Computed values

1. B2 C2 Ge3 Hg3 [No. 187]: DFT (LDA) DOS within ~0.2 eV of EF 0.283 states/eV per atom
2. RuCrCN [P63mc], at 2.5 GPa: DFT (LDA) DOS within ~0.2 eV of EF 0.699 states/eV per atom
3. La3 Sn1 [No. 221]: DFT-PBE DOS within ~0.2 eV of EF 1.350 states/eV per atom, ⟨vF⟩ 3.304 10⁵ m/s, G_Hill 23.80 GPa, Young's modulus (Voigt–Reuss–Hill average) 60.36 GPa, single-crystal elastic constant C11 66.05 GPa, single-crystal elastic constant C12 32.09 GPa
4. Al2 Co1 Ni1 [No. 123], at 12 gigapascals: DFT (LDA) DOS within ~0.2 eV of EF 0.511 states/eV per atom, ⟨vF⟩ 4.135 10⁵ m/s
5. CSi7 [Amm2], +2.4% biaxial strain in the (100) plane: DFT-PBEsol DOS within ~0.2 eV of EF 0.119 states/eV per atom, E_strain 13.54 meV per atom, half-trace of the in-plane stress tensor (compression negative) 5.189 GPa
6. ordered Sn0.75Si0.25 [No. 156]: PBE+D3 DOS within ~0.2 eV of EF 0.084 states/eV per atom
7. Al3 Cu3 Ir2 [No. 187], at 6 gigapascals: DFT-PBE DOS within ~0.2 eV of EF 0.403 states/eV per atom
8. B2 PdAl [No. 221], at 5 gigapascals: revPBE DOS within ~0.2 eV of EF 0.317 states/eV per atom, ⟨vF⟩ 9.920 10⁵ m/s